Calculated properties

- AcBi3S6 [P21/m]: HSE06 calculated electronic band gap 1.87 eV